Computed values

compound	case	method	remark	result
metal–insulator–metal stack of o-Hf0.5Zr0.5O2 and two W(001) contacts, enriched in oxygen by 6.0 atoms per nm²	interstitial O (1.9 Å into the orthorhombic Hf0.5Zr0.5O2 from the electrode's outer plane that the polarization points towards; nearest its centre are O at 0.0 Å, Zr at 2.0 Å and Zr at 2.1 Å) in a stack	PBEsol on r²SCAN geometries	atoms' shifts narrowly missed their lab check; one small model of the interface; the stack has a lower, rebuilt form; includes a wider rearrangement of the stack	defect-induced Zr 3d core-level binding-energy shift without final-state effects, for an individual atom 2.0 Å from the defect centre -0.29 eV; defect-induced Zr 3d core-level binding-energy shift without final-state effects, for an individual atom 2.1 Å from the defect centre -0.31 eV; defect-induced W 4f core-level binding-energy shift without final-state effects, for an individual atom 2.1 Å from the defect centre 0.41 eV; defect-induced O 1s core-level binding-energy shift without final-state effects, for an individual atom 2.5 Å from the defect centre -0.04 eV; defect-induced O 1s core-level binding-energy shift without final-state effects, for an individual atom 2.6 Å from the defect centre -0.32 eV; defect-induced initial-state O 1s binding-energy shift for one atom 2.7 Å from the defect center (lower-valued of 2 site types at that distance) -0.38 eV
Ge(111) surface with each topmost Ge atom bonded to one Br atom	etch step (*Ge)3GeBr + HF(g) → (*Ge)2GeBrF + *GeH (HF breaking the Ge-Ge back bond), computational cell spanning 1.25 nm² in the surface plane	rev-vdW-DF2//r²SCAN+rVV10	not checked against measurements	energy of adsorption before reaction (negative = favourable) -0.17 eV; E(product) − E(separated reactants) at the best site found 1.16 eV
a-SiOCN containing 11 at.% H (Si40O40N18C10H14 cell)	reaction Si-N + CH3OH → Si-OCH3 + H-N of one molecule with one Si-N bond, min. found across such bonds	r²SCAN+rVV10	this method missed its lab check on reaction energies; the glass is a bond-switching model	net reaction energy E_rxn (reference: molecule in vacuum and empty glass matrix, negative values favorable) -1.50 eV
amorphous In-Zn oxide (In:Zn = 5:1)	O atom (bonded to 4 In at 2.16 to 2.29 Å), defect-free, quenched sample 6	LAK on r²SCAN geometries	such values missed their lab check; a learned potential made the glass; the sign means little, as η is near 1	oxygen-17 quadrupolar coupling C_Q 2.91 MHz